Computed values

crystal	symmetry	system	functional	atomic volume [Å3/atom]
Ta2ZrSi2C5	P3m1	-	HSE06	13.0
AgCd2GaSe4	I-42m	-	r2SCAN	26.8
ZnIn2S2Se2	P1	at 4 GPa	HSE06	23.8
Al4AsP3	Pmm2	-	MACE-MPA-0 (machine-learned potential)	21.3